Simulation summary

The reaction Hf(NMe2)4 → Hf(NMe2)3* + NMe2* (Hf(NMe2)4 = tetrakis(dimethylamido)hafnium) at a full inhibitor layer of hexafluoroacetylacetone (enol) (bound by Hhfac → C5HO2F6* + ½ H2; 2.5 per nm²) on clean Ru(0001) (surface cell area 1.57 nm²) was studied in r²SCAN+rVV10 (remark: an unconfirmed saddle; the inhibitors move aside, over an unknown barrier), where its Bader partial charge on the reacting Ru atom in the transition-state structure equals 0.15 e, its Bader partial charge on the reacting Hf atom in the transition-state structure equals 2.37 e and its Bader partial charge on the reacting N atom in the transition-state structure equals -1.11 e.